Calculated properties

theta-Al2O3 (C2/m), Hf on Al's site next to a vacancy of Al, in its lowest form at each charge; HSE06 (remark: the spin is unsure; its two charges lie on unlike sites or axes; not checked against measurements); (0/-1) defect level above the top of the valence band: 1.30 eV; pressure coefficient of the energy separation from the VBM up to the (0/-1) level: 7 meV/GPa; pressure coefficient of E_C − ε(0/-1): 39 meV/GPa
In-Zn-O in the amorphous phase (In:Zn at. ratio 1:2), In atom (with a share of the trapped electrons; neighbours O at 2.14, 2.15 and 2.20 Å; nearest metal Zn at 2.58 Å; 1.81 Å from the defect) at an O vacancy (charge 0; the missing O was bonded to 2 In and 2 Zn; nearest metals In at 1.8 Å, Zn at 1.8 Å, Zn at 2.5 Å, In at 2.7 Å and Zn at 3.1 Å); LAK on r2SCAN geometries (remark: such values missed their lab check, which had only other elements; a learned potential made the glass); ¹¹⁵In C_Q: 410 MHz; quadrupolar asymmetry: 0.50
Si–O bond cleavage in Si(OH)₃-OSiF₃ (a cluster model of SiO₂) by H₃PO₄ in aqueous solution, 3 further explicit waters, etchant at 1 mol/L, associative path; ωB97M-V/SMD//B3LYP-D4 (remark: this method missed its lab check); ΔG(INT) vs. separated reactants (adduct, 25 °C): 29.2 kJ mol⁻¹
baddeleyite (zirconia), C-Mg pair (C_O–Mg_Zr), charge -1, spin 1/2, on the O site with 3 Zr at a mean 2.09 Å, about C1 symmetry, nucleus: C with 1 O at 1.40 Å, 3 Zr at 2.27 to 2.61 Å and 1 Mg at 2.50 Å, part of the defect and with the most spin; r2SCAN on HSE06 geometries (remark: this charge is never the stable one; in a test radical the isotropic part was over 25% off the all-electron value); ¹³C isotropic hyperfine parameter a_iso: 95.4 MHz; dipolar ¹³C hyperfine coupling constant T (A∥ = a_iso + 2T): 56.4 MHz
2H-aluminum nitride, substitutional Sr on the Al site (Sr_Al), charge +2, spin 3/2, about Cs symmetry, nucleus: N with 3 Al at 1.90 to 1.94 Å and 1 Sr at 2.30 Å, with the most spin, mean of 3 alike; r2SCAN on HSE06 geometries (remark: the ground state is unsure; in a test radical the isotropic part was over 25% off the all-electron value); isotropic part of the nitrogen-14 hyperfine tensor: 14.4 MHz; nitrogen-14 anisotropic hyperfine parameter (A∥ − a)/2: 11.3 MHz
La₂O₃(0001) (hexagonal, hydroxylated, 10.0 OH/nm²), C atom (bonded to 3 H and O) of intact adsorbed MeOH, coverage 0.83 per nm²; r2SCAN ΔSCF on r2SCAN+rVV10 geometries (remark: not checked against measurements; one of several forms of this termination; the surface is metastable, as it has a lower form; a bond of the surface opens); initial-state part of the C 1s shift (relative to C bonded to 3 H and O in gaseous MeOH): -0.46 eV
gas-phase ligand-exchange intermediate (reactants CuI + TiCl₄, products CuCl + TiCl₃I), singlet, with both the old and the new bonds; r2SCAN-D4//ωB97X-D3(BJ) (remark: not checked against measurements); enthalpy change from the free reactants at 298 K: -66.4 kJ mol⁻¹
Ge (Fd-3m) doped with 0.781 at.% substitutional Mg (3.4×10²⁰ cm⁻³), periodic array of neutral dopants, at the undoped r2SCAN lattice; r2SCAN (remark: not checked against measurements); calculated change in E_g due only to the lattice strain from the dopants: -0.011 eV
reaction of MoCl₄F with HF to form MoCl₃F₂ and HCl in the gas phase; PW6B95-D3(BJ)//ωB97X-D3(BJ) (remark: the same calculation in ωB97M-V missed its lab check on transition metals' reaction enthalpies); reaction enthalpy ΔH_r (298 K): -3.7 kJ mol⁻¹
the reaction Mo((CH3)3CN)2(N(CH3)2)2* → Mo(CH3C(CH2)(CH3)N)((CH3)3CN)(N(CH3)2)2* + H* on Si-terminated Mo5Si3(110); harmonic transition-state theory on RPBE//rev-vdW-DF2 (remark: the barrier may be too low, as DFT didn't follow the whole path); log10 k_b (s⁻¹ per site, unit coverages) at 300 °C: 12.7; base-10 logarithm of the reactive sticking coefficient at 300 °C: -25.1
clean (001) face of HfO₂ in the monoclinic phase, surface Hf atom (bonded to 4 O and 2 H; 0.9 Å below the adsorbate-free surface's top heavy atom) beside reacted SiH3(NiPr2) (split into C6H16NSi (on Hf and O) and H (on Hf)), coverage 0.95 per nm²; r2SCAN ΔSCF on r2SCAN+rVV10 geometries (remark: its lab check passed, but had no case like this; the surface is metastable, as it has a lower form; other products may be lower; less sure for a transition metal in a compound); Hf 4f7/2 relative binding energy (substrate line set to zero): -0.15 eV; initial-state component of the Hf 4f7/2 binding energy shift with respect to the substrate line: -0.21 eV; Hf 4f7/2 XPS shift due to final-state effects, measured from the substrate's own peak: 0.06 eV
ZnF₂ (110), reaction Zn* + N2H4(g) → Zn(N2H4)* at a top Zn atom (originally bonded to 5 F), 1.65 nm² cell; r2SCAN+rVV10 (remark: not checked against measurements); reaction energy of the ligand's uptake: -2.36 eV
bare TiN(100), C atom (in C2H6N; bonded to 3 H and N; one of 2 alike) of the adsorbed product of the step Zr(NMe2)4 → Zr(NMe2)3* + NMe2*, coverage 0.86 per nm²; RPBE ΔSCF on r2SCAN+rVV10 geometries (remark: not checked against measurements; the program warned about the relaxation's electronic state; the product may have lower forms; the hole is probably overscreened in this small cell); core-level C 1s binding-energy shift (relative to C bonded to 3 H and N in gaseous Zr(NMe2)4, a mean over 8 such atoms, after adding the adsorbate-free surface's work function): -2.12 eV
polar orthorhombic (Pca21) Hf0.75Zr0.25O2 with Mg on 6.25% of the cation sites and compensating vacancies on 3.12% of the O sites, stress-free, one quasi-random Hf23Zr7Mg2O62 cell, uniform polarization reversal with the polar and spacer layers swapping roles; r2SCAN+rVV10; anion switching displacement relative to the cations (mean): 0.498 Å; effective charge per anion over the polarisation reversal path: -1.96 e
HfSiO4 (I41/amd), Ni on Hf's site, charge -2, spin 1, about C2v symmetry, nucleus: O with 1 Si at 1.61 Å, 1 Ni at 2.07 Å and 1 Hf at 2.18 Å, 2.07 Å from the atom with the most spin, mean of 2 alike; HSE06; oxygen-17 hyperfine interaction tensor eigenvalue closest to zero: -20.2 MHz; intermediate-magnitude principal value of the ¹⁷O hyperfine tensor: -20.2 MHz; ¹⁷O principal hyperfine coupling constant (largest in magnitude): -29.9 MHz; A_iso^core(¹⁷O): 1.57 MHz
the reaction cyclo[CH2CH2CHCHCH]* → CpH* + H* on Al/Cu-terminated η2-CuAl(001) (axes b < c < a); RPBE//rev-vdW-DF2; activation barrier relative to the adsorbed reactant: 1.20 eV
ordered Hf₀.₅Zr₀.₅O₂ (Pc, monoclinic), F-Ti pair (F_O–Ti_Hf), polar orthorhombic phase, Hf and Zr in alternate (001) planes, charge +2, spin 1/2, on the O site with 1 Hf and 2 Zr at a mean 2.11 Å, about C1 symmetry, nucleus: Ti with 6 O at 1.88 to 2.11 Å and 1 F at 2.44 Å, part of the defect, 2.1 Å from the atom with the most spin; HSE06; Voronoi spin population of the atom: -0.040 electrons; atomic s spin population ρ_s (PAW sphere): -0.002 electrons; p-orbital spin population in the atom's PAW sphere: -0.003 electrons; integrated d spin density inside the atomic PAW sphere: -0.039 electrons
SiCl₂I₂* dissociation into SiClI₂* + Cl* on ScSi(010) (Sc/Si termination, c < a < b setting); harmonic transition-state theory on rev-vdW-DF2 (remark: this method missed its lab check on barriers; a lower path, on which other bonds change too, may exist; it probably has a faster way to split; only an estimate, as no saddle converged; a reactant or product has no intact minimum); log10 k_b (s⁻¹ per site, unit coverages) at 300 °C: -22.7
α-cristobalite SiO₂(101) with a single-silanol density of 4.9 nm⁻², band of the O-H stretch of weakly hydrogen-bonded OH bonded to Si (the higher in wavenumber of 2 such; 2 modes per cell) at the reacting site before the step O-H* + Hf(NEt2)4 → O-Hf(NEt2)3* + HNEt2, 1.6 nm² cell; r2SCAN+rVV10 (remark: such values missed their lab check in r2SCAN+rVV10); ω_harm (intensity-weighted mean): 3773 cm^-1; harmonic vibrational frequency upon H-to-D isotopic substitution: 2747 cm^-1
amorphous In-Ga-Zn oxide (In:Ga:Zn = 3:2:1), In atom (with a share of the trapped electrons; neighbours O at 2.13, 2.13 and 2.18 Å; nearest metal Zn at 3.04 Å; 1.7 Å from the defect) at an O vacancy (charge 0; the missing O was bonded to 2 In, 1 Ga and 1 Zn; nearest metals In at 1.7 Å, Ga at 1.8 Å, Zn at 2.2 Å, In at 2.4 Å and In at 3.4 Å); r2SCAN ΔSCF (remark: not checked against measurements; a learned potential made the glass); ΔBE(In 3d) relative to the In mean in the defect-free film: -0.31 eV
Pd2Al3 (P-3m1), D513 structure, in tension along [10-10], other stresses relaxed; RPBE (remark: the same calculation in r2SCAN missed its lab check); tensile σ_ideal (first true-stress peak): 12.4 GPa
atomic H adsorbed on Al/Sc-terminated Al3Sc(111) precovered with 3.0 (Cp) per nm², 2.03 nm² cell; rev-vdW-DF2 (remark: this method missed its lab check on clean surfaces; the surface itself rearranges; may include a further rebuilding of the surface; the clean surface's cell may differ in width); adsorption energy penalty vs. the clean surface (positive = weaker binding): 0.11 eV
interstitial H in amorphous Sn-Zn oxide (Sn:Zn = 1:1); HISS (remark: a learned potential made the glass; not checked against measurements); standard deviation among samples of the +1/-1 charge-state transition level, taking the energetically most favourable site for each charge and only hydridic H at charge -1: 0.12 eV
amorphous mixed oxide of indium, gallium and zinc in the atomic proportions 1:4:1, O atom (neighbours Ga at 1.81 Å (which has 4 O), Zn at 1.88 Å (4 O), Zn at 2.05 Å (4 O); 2.63 Å from the defect) at an O vacancy (charge +2; the missing O was bonded to 2 In and 1 Ga; nearest metals In at 2.3 Å, Ga at 2.7 Å, In at 2.8 Å, Ga at 3.1 Å and Ga at 3.3 Å); HSE06 ΔSCF on r2SCAN geometries (remark: not checked against measurements; a learned potential made the glass; without the cell's charged background, about 0.2 eV higher per unit of positive charge); ΔBE(O 1s) relative to the O mean in the defect-free film: -0.47 eV
aqueous cleavage of the Si-H bond of SiH2(NH2)-H (a cluster model of hydrogen-rich nitride or polysilazane) by F⁻, 3 further explicit waters, etchant at 1 mol/L, associative path; ωB97M-V/SMD//B3LYP-D4 (remark: this method missed its lab check); reactant-complex free energy at 25 °C, referenced to the free reactants: 30.0 kJ mol⁻¹; ΔG_TS1 relative to the sum of the isolated reactants (Si–F bond making, T = 25 °C): 45.1 kJ mol⁻¹; Gibbs free energy at 25 °C of adduct intermediate Int1 referenced to the infinitely separated reactants: 36.1 kJ mol⁻¹; relative Gibbs energy of TS2 (hydrogen transfer, 25 °C, separated reactants as zero): 50.1 kJ mol⁻¹; relative free energy at 25 °C of the adduct formed as the second intermediate, with the sum of the isolated reactants set to zero: 30.7 kJ mol⁻¹; ΔG‡ for Si-O bond formation via TS3 measured from the separated reactants at 25 °C: 64.5 kJ mol⁻¹
Ga-Zn-O in the amorphous phase (Ga:Zn at. ratio 2:1), O atom (bonded to 3 Ga; 2.75 Å from the defect) at interstitial H (charge -1; as H on metal; nearest metals Ga at 1.5 Å, Ga at 2.5 Å, Ga at 2.8 Å, Ga at 3.0 Å and Ga at 3.1 Å); r2SCAN (remark: such values missed their lab check; a learned potential made the glass; usually not the lowest form at this charge); C_Q(¹⁷O): 4.83 MHz; quadrupolar asymmetry: 0.11
H2O adsorbed on Rh(111) precovered with 2.5 Me-amd per nm², 1.57 nm² cell, Me-amd: N,N'-dimethylacetamidinate; r2SCAN+rVV10//rev-vdW-DF2 (remark: the same calculation in rev-vdW-DF2 missed its lab check on clean surfaces; the slab's lower magnetic state isn't used; the clean surface's cell may differ in width; it binds differently on the clean surface); adsorption energy penalty vs. the clean surface (positive = weaker binding): 0.00 eV
diffusion of the pair of substitutional Sb and a vacancy on Si sites in bulk fluorite NiSi2; RPBE (remark: not checked against measurements); migration activation energy: 1.36 eV
aqueous conversion of [Bi(C5H7O2)(OH)(H2O)2]⁺ (roughly square pyramidal, singlet, ligand bound by 2 carbonyl O) to [Bi(C5H7O2)(OH)(H2O)]⁺ (seesaw, singlet, ligand bound by 2 carbonyl O), balanced by liquid water; ligand, in any protonation state: acetylacetonate; LC-ωPBE-D3(BJ)/SMD//B3LYP-D4 with no outer waters (remark: not checked against measurements); ΔG°(25 °C): -3.8 kJ mol⁻¹
polar orthorhombic (Pca21) ZrO₂ with Ga on 3.12% of the cation sites and V on 3.12% of the cation sites, stress-free, one quasi-random Zr30GaVO64 cell, uniform polarization reversal with oxygen crossing the cation planes, through Pbcm; HSE06 on r2SCAN+rVV10 geometries; calculated bandgap energy (at the transition state): 3.19 eV
gaseous FeBr2(CO)4, name: dibromotetracarbonyliron; binary-encounter-Bethe (BEB) theory on G0W0 levels//ωB97X-D3(BJ) (remark: not checked against measurements); 70 eV total electron ionisation (EI) cross-section: 23.1 Å²; 100 eV total electron ionisation (EI) cross-section: 23.0 Å²; 200 eV total electron ionisation (EI) cross-section: 19.2 Å²; 500 eV total electron ionisation (EI) cross-section: 11.9 Å²; 1000 eV total electron ionisation (EI) cross-section: 7.36 Å²
defect-free fcc Cu, pulled normal to (001) at 0 K with the lateral lattice held and no shear, in its smallest cell, which allows no slip, tension positive; r2SCAN; normal stress at 33.75% strain: 26.8 GPa; normal stress at 34.5% strain: 26.8 GPa; normal stress at 36% strain: 26.6 GPa; normal stress at 39% strain: 26.1 GPa; normal stress at 42% strain: 25.3 GPa